{"compound": "NbPd2Pt", "space_group": "I4/mmm", "method": "r2SCAN", "magnetic moment [μB/atom]": 0.00}
{"compound": "C14 Laves phase ZrTc2", "system": "(10-10)-oriented surface", "method": "r2SCAN", "work function [eV]": 3.76}
{"compound": "1T-platinum disulfide", "method": "r2SCAN+rVV10", "formation energy [eV/atom]": -0.45, "lab value": "formation enthalpy = -26 kcal/mol (298 K)"}
{"compound": "NaCo2In9", "space_group": "P6/mmm, No. 191", "method": "r2SCAN+rVV10", "shear modulus [GPa]": 33, "Young's modulus [GPa]": 83}